Calculated properties

orthorhombic CaPtBi [Pnma, orthorhombic] by DFT-r2SCAN -> states at Fermi level with spin-orbit coupling 0.41 per eV per atom
monoclinic Hf8C2N3 [C2/m, monoclinic] by DFT-r2SCAN -> states at Fermi level with spin-orbit coupling 0.38 per eV per atom, cohesive energy with spin-orbit coupling 7.19 eV/atom
Li3AmSb2 [P-3m1] by DFT-r2SCAN -> states at Fermi level with spin-orbit coupling 0.55 per eV per atom
orthorhombic Ti3TaSn2 [Cmmm, orthorhombic] by DFT-r2SCAN -> states at Fermi level with spin-orbit coupling 0.61 per eV per atom
YIrSi2 [Immm] by DFT-r2SCAN -> states at Fermi level with spin-orbit coupling 0.34 per eV per atom, cohesive energy with spin-orbit coupling 5.95 eV/atom
tetragonal ZrMnPt2 [I-4m2, tetragonal] by DFT-r2SCAN -> states at Fermi level with spin-orbit coupling 0.36 per eV per atom, cohesive energy with spin-orbit coupling 5.67 eV/atom
Ba2Pt7Ga12 [P-6] by DFT-r2SCAN -> states at Fermi level with spin-orbit coupling 0.31 per eV per atom
Ti4SnTe8 [F-43m] by r²SCAN+rVV10 -> states at Fermi level with spin-orbit coupling 0.44 per eV per atom
tetragonal Ca3Hg2 [P4/mbm, tetragonal] by DFT-r2SCAN -> states at Fermi level with spin-orbit coupling 0.69 per eV per atom
hexagonal TaWIr6 [P-6m2, hexagonal] by DFT-r2SCAN -> states at Fermi level with spin-orbit coupling 0.41 per eV per atom, cohesive energy with spin-orbit coupling 7.24 eV/atom
Sr5Sn2 [C2/c] by DFT-r2SCAN -> states at Fermi level with spin-orbit coupling 0.30 per eV per atom
tetragonal RhHf2N2 [I4/mmm, tetragonal] by DFT-r2SCAN -> states at Fermi level with spin-orbit coupling 0.26 per eV per atom, cohesive energy with spin-orbit coupling 7.01 eV/atom